Computed values

Task: estimate the optB88-vdW//rev-vdW-DF2 result for the reaction Rh(EtCp)(cod)* + O* → Rh(cyclo[CH2CH2CHCHCH2CHCHCH])(EtCp)* + OH* on Rh(211) (cod: 1,5-cyclooctadiene) (remark: this method puts whole depositions too far uphill).
Answer: energy of reaction with all species adsorbed separately -1.16 eV

Task: estimate the r2SCAN+rVV10 result for the reaction Si-H + HF → Si-F + H2 of one molecule with one Si-H bond in hydrogenated amorphous silicon-carbon alloy (a-SiC:H) with 42 at.% H (model composition Si40C44H60) (at one 1.5 Å bond picked for a low product, with the attacked Si bonded to 1 H and 3 C, and the leaving H to 1 Si, at the transition state) (remark: the glass is a bond-switching model).
Answer: Bader atomic charge Q of the attacked silicon centre 2.75 e, net Bader charge on the departing H -0.42 e, net atomic charge of the molecule's F from Bader analysis -0.78 e and QTAIM charge of the transferred H atom 0.36 e

Task: estimate the non-spin-polarized r2SCAN+rVV10//rev-vdW-DF2 result for the elementary step NH2CH2CH2NH2* → NH2CH2CH2NH* + H* on the NiAl(110) surface (remark: the same calculation in rev-vdW-DF2 missed its lab check; these minima needn't be the lowest).
Answer: forward reaction barrier relative to the local minimum directly before the TS 0.793 eV and reverse reaction barrier, Eb,rev, from the minimum reached by downhill relaxation from the TS to the product side 1.067 eV

Task: estimate the transition-state theory with Eckart tunneling on r2SCAN-D4//ωB97X-D3(BJ) result for the gas-phase protolysis SiBr4 + HCl → SiBr3Cl + HBr (remark: the same calculation in ωB97M-V missed its lab check on rates).
Answer: log10 k_HPL at 100 °C (k in cm³/molecule/s) -33.7, log10 k_HPL at 200 °C (k in cm³/molecule/s) -29.2, log10 k_HPL at 300 °C (k in cm³/molecule/s) -26.2 and log10 k_HPL at 400 °C (k in cm³/molecule/s) -24.1

Q: What does RPBE give for the Si dangling bond with one Ge, one O and one Si neighbour near the interface of HfO2/SiO2 on (001)-oriented Si0.75Ge0.25 strained to Si (0.6 Å into the Si0.75Ge0.25 from interface 1, the upper (001) face of Si0.75Ge0.25 against SiO2, total charge 0, reaction: Si• + HCl → Si-Cl + H) (remark: one path at one site in one model; the molecule starts bonded to another atom; the released atom ends up bonded, not free; an end point may not be fully relaxed; the products have a lower arrangement; not checked against measurements)?
A: The reaction energy is 0.88 eV.

Q: What does PBEsol with spin–orbit coupling + Landauer transport give for the bcc W(110)/Cl/bcc W(110) junction with 7 Cl atoms per nm² (written bottom/top, parallel close-packed rows) (remark: the same calculation in r2SCAN missed its lab check on sharp joins of pure metals; an idealized interface; a lower structure may exist)?
A: The specific resistance (resistance × area) is 1.69 fΩ m², the average reflection probability R is 55.8 % and the ballistic Landauer conductance per unit area is 0.3299 ×10¹⁵ S/m².

Q: What does transition-state theory on r2SCAN+rVV10 give for the reaction Si-O + HBr → Si-Br + H-O of one molecule with one Si-O bond in OSG (SiCOH) with two methyl groups per three Si atoms (modeled as Si27C18O45H54) (for one representative 1.62 Å Si–O bond, attacked Si coordinated by 3 O and 1 C, leaving O by 2 Si, Si–O–Si angle 150°) (remark: not checked against measurements; the glass is a bond-switching model; may be several orders of magnitude too high; rough, as the saddle's unstable mode wasn't resolved; no tunnelling or back reaction)?
A: The lg k at 25 °C (rate constant k in s⁻¹, reactant molecule already beside the bond) is -16.5 and the decadic logarithm of the rate in s⁻¹, normalised per bond, with the dissolved molecules in equilibrium with 1 bar of gas at 25 °C is -19.8.

Q: What does a collision-limit estimate on PBE0-D3(BJ) give for the gas-phase reaction Ge(NHMe)4 → Ge(NHMe)3 + NHMe (remark: not checked against measurements)?
A: The upper bound on log10(k∞/s⁻¹) at 200 °C is -14.9, the upper bound on log10(k∞/s⁻¹) at 300 °C is -8.9 and the upper bound on log10(k∞/s⁻¹) at 400 °C is -4.6.

Task: estimate the harmonic transition-state theory on optB88-vdW//rev-vdW-DF2 result for the elementary step Mo(NH2)I4* → Mo(HI)(NH)I3* on β-Mo2N(001) with Mo/N termination (remark: the same calculation in rev-vdW-DF2 missed its lab check on barriers; the program warned about an electronic state; only an estimate, as no saddle converged).
Answer: log₁₀ of the backward rate constant kb (s⁻¹) at 300 °C 12.6

Task: estimate the ωB97M-V//ωB97X-D3(BJ) result for PtF5⁻(g) → PtF4⁻(g) + F(g) (remark: not checked against measurements).
Answer: energy of dissociation at 0 K 1.83 eV

Task: estimate the scalar-relativistic PBE0 result for a neutral Mn atom interacting with a neutral Kr atom in vacuum (lowest state found, referenced to the free atoms) (remark: not checked against measurements).
Answer: pair interaction energy at an interatomic distance of 1.2 Å 51.48 eV, pair interaction energy at an interatomic distance of 1.3 Å 34.80 eV, pair interaction energy at an interatomic distance of 1.4 Å 23.89 eV, pair interaction energy at an interatomic distance of 1.5 Å 16.58 eV, pair interaction energy at an interatomic distance of 1.6 Å 11.61 eV and pair interaction energy at an interatomic distance of 1.8 Å 5.677 eV

Task: estimate the DD-r2SCAN + one-dimensional multiphonon theory with HSE06 coupling result for a Mg substitutional on Si (MgSi) in alpha-quartz silica (space group No. 154) (total magnetization (μB): 0 for q = 0, 1 for q = -1) (remark: it has rearranged away from the named sites; a lower electronic state was found; one vibration describes it poorly; near or past the s-wave limit, so it only shows fast capture; such values missed their lab check badly, and real capture can be far faster).
Answer: direct multiphonon-emission cross section for valence-band hole capture at 300 K, q = -1 3.6e-11 cm²

Task: estimate the HSE06 + Boltzmann transport with a constant mean free path result for B2 LuZn (space group Pm-3m) (r2SCAN structure) (remark: the same calculation in r2SCAN missed its lab check; the mean Hall coefficient's sign depends on the scattering that is assumed).
Answer: normal Hall coefficient at 295 K (low field, negative for n-type conduction) 1.14 ×10⁻¹⁰ m³/C

Q: What does PBEsol give for Sb substituting for Si at the Σ11 (113)[1-10] symmetric tilt grain boundary in fluorite CoSi2 (one solute atom per 0.94 nm²) (remark: not checked against measurements)?
A: The E_seg at the most stable segregation site, relative to a substitutional site in bulk CoSi2 (negative if bound) is -0.58 eV.

Task: estimate the r2SCAN+rVV10 result for the etch step (*Si)2(*SiH)SiH + NF2(g) → (*Si)2(*SiH)Si• + NHF2(g) (NF2• taking H) on H-Si(100) surface (2×1, 1 H on each dimer atom) (1.18 nm² slab model).
Answer: Δμ⊥ per cell (initial surface → TS, outward positive) -0.13 e Å, transition-state Hirshfeld charge of the reacting silicon atom 0.04 e, transition-state Hirshfeld charge of the reacting hydrogen atom -0.03 e, transition-state Hirshfeld charge of the reacting nitrogen atom 0.10 e and shift in the out-of-plane dipole per cell relative to the pre-step surface (positive toward vacuum, after reaction and loss of any volatile product) -0.01 e Å

Q: What does rev-vdW-DF2 give for P in place of one Cu atom in the top plane of the Cu(100) surface?
A: The P z-coordinate relative to the top atoms of the clean slab (positive towards vacuum) is 0.00 Å, the P displacement from the ideal lattice site is 0.01 Å, the shortest d(P–Cu) is 2.50 Å, the partial charge on P from Bader analysis is -0.47 e and the greatest distance moved by a host atom is 0.08 Å.